{"compound": "CaSc2O4", "space_group": "Pmmn", "method": "r2SCAN", "formation energy per atom [eV per atom]": -3.62}
{"compound": "NbBe12", "space_group": "Cmcm", "method": "r2SCAN", "net spin moment [μB/atom]": 0.00}